ZnAu2O4 (I4_1/amd, tetragonal) by DFT (r2SCAN) => bulk over shear modulus 3.00, longitudinal sound speed 3.77 km/s, transverse sound speed 1.81 km/s, mean sound speed 2.04 km/s, Debye temperature 251 K, minimum lattice thermal conductivity 0.70 W/(m K)
Sr2Zn3 (Cmcm, orthorhombic) by DFT (r2SCAN) => elastic constant (C11) 35.4 GPa, elastic constant (C12) 24.3 GPa, elastic constant (C13) 25.8 GPa, elastic constant (C22) 38.2 GPa, elastic constant (C23) 28.7 GPa, elastic constant (C33) 52.7 GPa
Rb3GdF6 (C2/m) by DFT (r2SCAN) => site moments (Gd) 6.84 μB
CaScO(AsO4) (C2/c, monoclinic) by DFT (r2SCAN) => mean Bader basin volume (Ca) 12.5 Å³, mean Bader basin volume (Sc) 8.4 Å³, mean Bader basin volume (As) 7.6 Å³, mean Bader basin volume (O) 15.1 Å³
C18H36I20N4 (P-1) by r2SCAN+rVV10 => volume 17.0 Å³ per atom
LiCa2PuTe4 (P2/m, monoclinic) by r2SCAN+rVV10 => field gradient Vzz (Li) 0.022 ×10²¹ V/m², field gradient's asymmetry (Li) 0.28, quadrupole coupling size (Li) 0.021 MHz, highest NQR line (Li) 0.011 MHz
Zn2InAl2 (I4/mmm, tetragonal) by DFT (r2SCAN) => volume 18.3 Å³ per atom
Mg5Au4Al (P4/mmm, tetragonal) by DFT (r2SCAN) => calculated band gap with spin-orbit coupling 0.00 eV